Formula	Space group	Theory	Calculated Eg,dir − Eg (G0W0, no excitonic effects) [eV]
Mg2CdO3	P-3m1	G₀W₀@r2SCAN	0.12
cubic cadmium selenide	#216	G₀W₀@r2SCAN	0.00
ZnBe3Se4	I-42m	G₀W₀@r2SCAN	0.00
wolframite-type magnesium tungstate	-	G₀W₀@r2SCAN	0.03